First-principles data

[DFT-r2SCAN] rhombohedral Ge4P7N (R3) (remark: doubtful): mean distance from N to its nearest neighbour = 1.676 Å
[DFT-r2SCAN] monoclinic Ru2PN3 (Pm): mean distance from N to its nearest neighbour = 1.435 Å, mean distance from P to its nearest neighbour = 1.652 Å
[DFT-PBEsol] monoclinic La4B2O2N3 (Cm): mean distance from N to its nearest neighbour = 1.818 Å, mean distance from O to its nearest neighbour = 1.492 Å